First-principles data

HfWN2 (11-20) (space group P-6m2), 5.8 Å film by DFT (LDA) -> density of states within about 0.2 eV of the Fermi level 0.621 states/eV per atom
fcc copper (111), 4.1 Å film by DFT-PBEsol -> density of states within about 0.2 eV of the Fermi level 0.351 states/eV per atom
ordered RuP0.5Sb0.5 (100) (space group Pmn2_1), 9.4 Å film by DFT-r2SCAN -> density of states within about 0.2 eV of the Fermi level 0.661 states/eV per atom
Ag2In (space group R-3m) by DFT-r2SCAN -> density of states within about 0.2 eV of the Fermi level 0.317 states/eV per atom, mean Fermi velocity 11.55 10⁵ m/s